Computed values

Within DFT-HSE06, MgZrRh(100) surface (#129) (16.2 Å slab) (remark: doubtful: it includes the strain energy of another functional's geometry) is found to have a surface energy σ of 1.9 J/m^2. Within MS-B86bl, Ca3Zn2As4(010) surface (#12) (8.2 Å slab) is found to have an IP of 3.4 eV. Within GLLB-SC, SrCa3Ge2S8 (C2) is found to have a conduction-band effective mass of 0.63 mₑ. Within DFT-r2SCAN, the (10-10) surface of Fe2Co2PtNi (P-3m1) (10.5 Å film) is found to have a magnetic moment of 1.8 μB/atom. A (10-10) film of Cu2Al (about 11 Å thick ({211} on the underlying cubic axes), with Pt for the outermost Al) was studied in DFT-HSE06, where its electron work function equals 4.8 eV. Within MACE-MPA-0 (machine-learned potential), Ca_Sn in α-SnS (on 1 of 16 sublattice sites) is found to have a substitution energy E_sub of -2.7 eV. Within MACE-MPA-0 (machine-learned potential), Nb4InC2Bi (#187) is found to have an average volume per atom of 16 A^3/atom. WPtAu (#129) was studied in EAM (force field) (remark: doubtful: it relaxed to a cell whose proportions differ from the given one's by over 8%), where its lowest zone-center optical phonon frequency (negative if imaginary) equals 44.27 cm^-1. Cd_Ni in InNiO3 (#161) (on 1 of 8 sublattice sites) was studied in DFT-PBEsol (remark: doubtful), where its substitution energy E_sub equals 0.2 eV. The (110) surface of In8Sn3 (C2/m) (13.0 Å film) was studied in DFT-r2SCAN (remark: doubtful), where its D(E) averaged from about 0.2 eV below to about 0.2 eV above EF equals 0.424 states/eV per atom. MgCdHgS3 (#8) was studied in AM05, where its calculated widest band gap in the vicinity of the Fermi level equals 1.209 eV and its calculated energy gap between occupied and unoccupied states equals 1.209 eV. Within DFT (LDA), Ge_P in PbBiPO5 (#2) (on 1 of 6 sublattice sites) is found to have a total magnetic moment per cell of 1 Bohr magnetons and a largest single-site spin moment (m_max) of 0.222 Bohr magnetons. Within DFT-r2SCAN, Cs2AgRhF6(110) surface (#225) (9.3 Å slab) is found to have a calculated min. direct gap of 1.229 eV. Ti4TaRu3Cu2 (#160) was studied in DFT-PBEsol, where its average volume per atom equals 14 A^3/atom. Within PBEsol+DMFT, the (110) surface of TiVCoAl (F-43m) (4.2 Å film) is found to have a largest long-lived d-shell local moment in the paramagnetic state of 2.841 Bohr magnetons and an instantaneous d-shell moment (maximum over sites) of 3.160 Bohr magnetons. Cl_Te (next to 2 Bi, 3 K and 1 Sc) in K2ScBiTe4 (#10) (on 1 of 16 sublattice sites) was studied in DFT-HSE06, where its calculated widest band gap in the vicinity of the Fermi level equals 1.667 eV and its calculated energy gap between occupied and unoccupied states equals 0.000 eV. Rh_Ga (6-fold site) in beta-Ga2O3 (#12) (on 1 of 12 sublattice sites) was studied in r²SCAN+SOC, where its substitution energy E_sub equals 3.0 eV. Within LDA+U, DyHg (#221) is found to have a magnetic moment of 2.4 μB/atom. Within DFT-HSE06, a neutral O vacancy in cubic CdO2 (Pa-3) (24-atom cell) is found to have a calculated widest band gap in the vicinity of the Fermi level of 2.532 eV and a calculated energy gap between occupied and unoccupied states of 2.532 eV. Within MS-PBEl, Co2AgAl3(110) surface (#123) (4.0 Å slab) is found to have a magnetic moment of 0.4 μB/atom. PdNi6 (#166) was studied in DFT-PBEsol, where its enthalpy of formation equals 0.1 eV/atom. Within SevenNet-l3i5 (machine-learned potential), Hf3Si (I-4) is found to have an average volume per atom of 20 A^3/atom. Neutral V_Au in TiNi4Au (#216) (relative to the pure elements, supercell of 24 atoms) was studied in DFT-HSE06 (remark: doubtful: it includes the strain energy of another functional's geometry), where its defect formation enthalpy ΔHf equals 2.6 eV. S_O (site 1 of 2) in kotoite-type Mn3B2O6 (on 1 of 24 sublattice sites) was studied in MVS (remark: not the ground state), where its total magnetic moment per cell equals 59.99 Bohr magnetons and its largest single-site spin moment (m_max) equals 4.609 Bohr magnetons. Within DFT-PBEsol, CaCu4Al8 (#139) is found to have a D(E) averaged from about 0.4 eV below to about 0.4 eV above EF of 0.234 states/eV per atom. Within DFT-PBEsol, the (010) surface of Sc2MnRh3 (Cmmm) (19.7 Å film) is found to have a surface energy σ of 1.9 J/m^2. Within HSEsol, P substituting for O in K2H2MnOF5 (P21/m) (1 in 4) (remark: not the ground state) is found to have a calculated widest band gap in the vicinity of the Fermi level of 2.779 eV, a calculated energy gap between occupied and unoccupied states of 2.779 eV, a total magnetic moment per cell of 17 Bohr magnetons and a largest single-site spin moment (m_max) of 3.434 Bohr magnetons. Within SCAN+rVV10, Pt_Ag in Ni3AgCu2Sn2 (#115) (on 1 of 4 sublattice sites) (remark: doubtful: it includes the strain energy of another functional's geometry) is found to have a substitution energy E_sub of -1.3 eV. Within HSE03, Mn_Sb in Ba2MgSbO6 (#225) (on 1 of 4 sublattice sites) is found to have a spin polarisation near the Fermi level of -90.02 %, a total magnetic moment per cell of 2 Bohr magnetons and a largest single-site spin moment (m_max) of 2.779 Bohr magnetons. Sc4TiN4(100) surface (#87) (13.9 Å slab) was studied in HISS, where its electron work function equals 2.0 eV. Within DFT-r2SCAN, a neutral Ni vacancy (site 2 of 3) in TaRhNi2 (Amm2) (32-atom cell) is found to have a D(E) averaged from about 0.4 eV below to about 0.4 eV above EF of 0.459 states/eV per atom. Zr_V in V4Cr3Ir (#123) (on 1 of 16 sublattice sites) was studied in DFT-r2SCAN, where its lattice constant a equals 4.166 angstrom, its unit-cell edge length c equals 5.901 angstrom, its doped-site bond distance d_avg, averaged over the 14 nearest neighbours equals 2.785 angstrom and its ΔV/V (per-atom volumes) equals 2.107 %.